a vacancy of Te beside a vacancy of Te in the same plane in free-standing monolayer GaTe; HSE06 (remark: depends on the cell's size; not checked against measurements); charge-neutral formation energy relative to the elemental solid of Te 4.82 eV; E_f (q = 0, Ga-rich) 2.96 eV; E_f (q = 0, Te-rich) 4.82 eV
Li adatom on a freestanding 2H-MoS2 monolayer; HSE06 (remark: depends on the cell's size; not checked against measurements); E^f[D^0] with bcc Li as the Li reservoir -0.19 eV